compound & case & functional & remark & result \\
\hline
InMe3 adsorbed on fluorinated rutile SnO2(110), with 4.7 terminal F and 4.7 bridging F per nm² & coverage 0.78 per nm², reacted: split into InC2H6 (on F) and CH3 (on F), 1 In-C bond opened & r2SCAN+rVV10 & not checked against measurements; electrons probably enter the slab's conduction band, so it's sensitive to the cell and method; depends on the slab's thickness & reactive adsorption energy from the gas (negative if exothermic) -2.14 eV \\
bond scission of adsorbed CH$_{3}$NHCH$_{2}$CH that gives CH$_{3}$NHCH$_{2}$C* and H* on nickel (111) & - & harmonic transition-state theory on rev-vdW-DF2 & this method missed its lab check on barriers & log10 of the forward rate constant in s⁻¹ (200 °C) 9.7; log10 of the forward rate constant in s⁻¹ (300 °C) 10.4; log10 of the forward rate constant in s⁻¹ (400 °C) 10.8; log10 of the backward rate constant in s⁻¹ (300 °C, per site at unit coverages) 7.8 \\